Computed values

We ran HSE06 ΔSCF on a Si atom (bonded to 4 O at 1.62 to 1.64 Å; 5.4 Å from the defect's centre; 4.0 Å into the amorphous SiO2 from the interface) at interstitial H (charge +1; 4.7 Å into the amorphous SiO2 from the interface) in a stack of SiO2 on Si(001) under 1.5% biaxial tension (remark: atoms' shifts narrowly missed their lab check; one small model of the interface; the frozen core made Si's shifts 12% too large in test molecules; includes this model's interface dipole) and found that its core-level Si 2p binding-energy shift (relative to the mean line inside the Si without the defect) is 5.03 eV. We ran r²SCAN ΔSCF on the Fᵢ–As_Si complex in Si (charge 0, atom: Si with 1 F at 1.78 Å, 3 Si at 2.37 Å and 1 As at 2.63 Å, 1.8 Å from the defect) (remark: such values missed their lab check; one k-point can split like atoms by about 0.3 eV; the frozen core may make Si's shifts 10 to 20% too large) and found that its core-level Si 2p binding-energy shift (relative to the perfect crystal) is 0.66 eV, its initial-state part of the Si 2p shift (relative to the perfect crystal) is 0.56 eV and its final-state (screening) part of the Si 2p shift (relative to the perfect crystal) is 0.10 eV.